DFT results

Al2PAs [R3m], under +1% of biaxial strain in the (0001) plane ({111} on the underlying cubic axes)
functional: DFT (PBEsol)
a-axis lattice constant: 3.981 angstrom
lattice parameter c: 19.21 angstrom

orthorhombic ordered Ta$_{0.5}$Nb$_{0.5}$As$_{0.5}$P$_{0.5}$ [Imm2]
functional: DFT (PBE)
a-axis lattice constant: 3.374 angstrom
b: 3.434 angstrom
lattice parameter c: 11.58 angstrom
theoretical density: 9.398 g/cm^3
average nearest-neighbor distance ⟨d$_{NN}$⟩: 2.562 angstrom
minimum atomic pair distance r$_{min}$: 2.533 angstrom

trigonal BaCa$_{2}$Sb$_{2}$ [P-3m1]
functional: DFT-LDA
a-axis lattice constant: 5.092 angstrom
lattice parameter c: 8.139 angstrom
theoretical density: 4.189 g/cm^3
average nearest-neighbor distance ⟨d$_{NN}$⟩: 3.179 angstrom
minimum atomic pair distance r$_{min}$: 3.081 angstrom

orthorhombic ordered Si$_{0.75}$Ge$_{0.25}$ [Fmm2]
functional: r2SCAN meta-GGA
a-axis lattice constant: 3.880 angstrom
b: 9.448 angstrom
lattice parameter c: 9.554 angstrom
theoretical density: 2.976 g/cm^3
average nearest-neighbor distance ⟨d$_{NN}$⟩: 2.364 angstrom
Ge–neighbour distance averaged over the 4 closest atoms: 2.405 angstrom

boron subarsenide (B$_{6}$As)
functional: DFT (PBEsol)
a-axis lattice constant: 6.133 angstrom
lattice parameter c: 11.85 angstrom
experiment: a = 6.16, c = 11.93 Å (rhombohedral)

CuAuSn [I4/mmm]
functional: DFT (PBEsol)
a-axis lattice constant: 4.079 angstrom
lattice parameter c: 12.79 angstrom
theoretical density: 11.84 g/cm^3
average nearest-neighbor distance ⟨d$_{NN}$⟩: 2.667 angstrom
minimum atomic pair distance r$_{min}$: 2.634 angstrom

orthorhombic InGaAsBi [Pmm2]
functional: DFT (PBE)
a-axis lattice constant: 4.404 angstrom
b: 4.479 angstrom
lattice parameter c: 6.381 angstrom

monoclinic GeSi$_{2}$O$_{6}$ [C2], In dopant on a Ge site (In$_{\mathrm{Ge}}$), 1 out of 4
functional: DFT (PBEsol)
a-axis lattice constant: 8.915 angstrom
b: 4.918 angstrom
lattice parameter c: 5.562 angstrom
average bond length at the dopant site (4 nearest neighbors): 2.011 angstrom
relative change in mean atomic volume: 3.551 %